Within DFT (r2SCAN), tetragonal BaLaSb [I4/mmm] is found to have a B0 of 33 GPa.
tetragonal LaIr2Zn4 [I4/mmm] was studied in DFT (r2SCAN), where its formation energy per atom equals -0.37 eV per atom.